* LiScTe2 in P3m1, #156: r2SCAN electronic dielectric constant 7.78
* Y2SbO2 in I4/mmm, #139: r2SCAN photon-energy span of the optically clear window above the lowest-lying plasmon mode 0.62 eV, hyperbolic bandwidth 1.95 eV, C* value in CIELAB colour space 51, CIELAB lightness 67, a* (redness/greenness) 30, CIELAB b* 41